First-principles data

r2SCAN meta-GGA gives ordered Ba1.5Ca0.5Si (Ibam) a main component V_zz of the EFG tensor at Ca of -0.61 ×10²¹ V/m², an EFG asymmetry (Ca) of 0.41, a Ca NQCC (absolute value) of 0.603 MHz, a max. NQR freq. (Ca) of 0.127 MHz, a main component V_zz of the EFG tensor at Si of 0.80 ×10²¹ V/m² and an EFG asymmetry (Si) of 0.44.
r2SCAN meta-GGA gives Ba2IrSi (P-3m1) a main component V_zz of the EFG tensor at Ba of 16.1 ×10²¹ V/m², an EFG asymmetry (Ba) of 0.00, a Ba NQCC (absolute value) of 91.7 MHz, a max. NQR freq. (Ba) of 45.8 MHz, a main component V_zz of the EFG tensor at Si of -7.15 ×10²¹ V/m² and an EFG asymmetry (Si) of 0.00.
r2SCAN meta-GGA predicts that LiBa2CuH6 (Fm-3m) has a main component V_zz of the EFG tensor at Li of 0.00 ×10²¹ V/m², a main component V_zz of the EFG tensor at Ba of 0.00 ×10²¹ V/m², a main component V_zz of the EFG tensor at Cu of 0.00 ×10²¹ V/m², a main component V_zz of the EFG tensor at H of 0.137 ×10²¹ V/m², an EFG asymmetry (H) of 0.00 and a H NQCC (absolute value) of 0.0094 MHz.
r2SCAN meta-GGA predicts that W2Cr3Mn (R-3m) has a main component V_zz of the EFG tensor at W of 3.30 ×10²¹ V/m², an EFG asymmetry (W) of 0.18, a main component V_zz of the EFG tensor at Cr of 2.51 ×10²¹ V/m², an EFG asymmetry (Cr) of 0.28, a Cr NQCC (absolute value) of 9.11 MHz and a max. NQR freq. (Cr) of 4.61 MHz.
r2SCAN meta-GGA predicts that RuPd2In3 (P4/mmm) has a main component V_zz of the EFG tensor at Ru of 2.73 ×10²¹ V/m², an EFG asymmetry (Ru) of 0.00, a Ru NQCC (absolute value) of 30.4 MHz, a max. NQR freq. (Ru) of 9.11 MHz, a main component V_zz of the EFG tensor at Pd of -1.25 ×10²¹ V/m² and an EFG asymmetry (Pd) of 0.00.
r2SCAN+rVV10 predicts that C7H8OS2 (Pca21) has a main component V_zz of the EFG tensor at O of 13.5 ×10²¹ V/m², an EFG asymmetry (O) of 0.53, an O NQCC (absolute value) of 8.33 MHz and a max. NQR freq. (O) of 2.38 MHz.
r2SCAN meta-GGA gives Mo4Rh2Ir3 (C2/m) a main component V_zz of the EFG tensor at Rh of 2.23 ×10²¹ V/m² and an EFG asymmetry (Rh) of 0.36.
r2SCAN+U gives CrGeVO6 (P42nm) a main component V_zz of the EFG tensor at Cr of 0.29 ×10²¹ V/m², an EFG asymmetry (Cr) of 0.06, a Cr NQCC (absolute value) of 1.04 MHz, a max. NQR freq. (Cr) of 0.520 MHz, a main component V_zz of the EFG tensor at Ge of 5.17 ×10²¹ V/m² and an EFG asymmetry (Ge) of 0.41.
r2SCAN+rVV10 gives AgCd2GaSe4 (I-42m) a main component V_zz of the EFG tensor at Ag of 5.50 ×10²¹ V/m², an EFG asymmetry (Ag) of 0.00, a main component V_zz of the EFG tensor at Cd of -0.186 ×10²¹ V/m², an EFG asymmetry (Cd) of 0.00, a main component V_zz of the EFG tensor at Ga of 0.187 ×10²¹ V/m² and an EFG asymmetry (Ga) of 0.00.
r2SCAN+rVV10 gives C21H15F2NO (P21) a main component V_zz of the EFG tensor at O of 17.2 ×10²¹ V/m², an EFG asymmetry (O) of 0.69, an O NQCC (absolute value) of 10.7 MHz, a max. NQR freq. (O) of 2.97 MHz, a main component V_zz of the EFG tensor at N of -9.95 ×10²¹ V/m² and an EFG asymmetry (N) of 0.32.
r2SCAN+rVV10 gives Rb2NpS4 (I4/mmm) a main component V_zz of the EFG tensor at Rb of -0.38 ×10²¹ V/m², an EFG asymmetry (Rb) of 0.00, a Rb NQCC (absolute value) of 1.23 MHz and a max. NQR freq. (Rb) of 0.614 MHz.
r2SCAN+U predicts that SrMnSi4O10 (P4/ncc) has a main component V_zz of the EFG tensor at Sr of 0.90 ×10²¹ V/m², an EFG asymmetry (Sr) of 0.00, a Sr NQCC (absolute value) of 6.62 MHz, a max. NQR freq. (Sr) of 1.10 MHz, a main component V_zz of the EFG tensor at Mn of 18.6 ×10²¹ V/m² and an EFG asymmetry (Mn) of 0.00.
r2SCAN+rVV10 predicts that Cs4US5 (I4) has a main component V_zz of the EFG tensor at Cs of -6.35 ×10²¹ V/m², an EFG asymmetry (Cs) of 0.89, a Cs NQCC (absolute value) of 0.527 MHz, a max. NQR freq. (Cs) of 0.103 MHz, a main component V_zz of the EFG tensor at U of 61.6 ×10²¹ V/m² and an EFG asymmetry (U) of 0.00.
r2SCAN meta-GGA gives LaAu2Zn4 (Cmmm) a main component V_zz of the EFG tensor at La of 8.51 ×10²¹ V/m², an EFG asymmetry (La) of 0.24, a La NQCC (absolute value) of 42.4 MHz and a max. NQR freq. (La) of 9.03 MHz.
r2SCAN+rVV10 predicts that K2Ag2SnTe4 (Fmm2) has a main component V_zz of the EFG tensor at Sn of 0.75 ×10²¹ V/m² and an EFG asymmetry (Sn) of 0.72.
r2SCAN meta-GGA predicts that La3AgAu2 (P4/mmm) has a main component V_zz of the EFG tensor at Ag of 1.01 ×10²¹ V/m² and an EFG asymmetry (Ag) of 0.00.